Computed values

r²SCAN run on Ge8SiC7 (P3m1), +1.6% biaxial strain in the (0001) plane finished: electronic DOS in a window of about ±0.4 eV centered on the Fermi energy = 0.222 states/eV per atom
r²SCAN run on Ag3SCl2 (Immm, #71) finished: theoretical density = 5.845 g/cm³, average distance from each atom to its closest neighbor = 2.631 Å, length of lattice vector a = 3.648 Å, b-axis length = 5.672 Å, unit-cell parameter c = 11.71 Å, mean distance d_avg of the 4 nearest atoms from the Cl site = 2.742 Å
r²SCAN run on IrCu11 (P-62m, #189), biaxially strained by -1.5% in the (11-20) plane finished: length of lattice vector a = 4.393 Å, unit-cell parameter c = 8.243 Å, theoretical density = 10.58 g/cm³, average distance from each atom to its closest neighbor = 2.498 Å, minimum first-shell coordination distance d_min of Ir = 2.527 Å, longest Ir bond length in the first coordination shell = 2.575 Å
PBEsol run on Ba3Ni2O6 (I4/mmm, #139), biaxially strained by -0.8% in the (100) plane finished: electronic DOS in a window of about ±0.4 eV centered on the Fermi energy = 0.620 states/eV per atom, DOS spin polarization near EF = -0.01 %, largest on-site spin moment = 0.530 μB, strain-induced change in total energy = 1.002 meV per atom, mean in-plane stress σ∥ (positive = tensile) = -1.191 GPa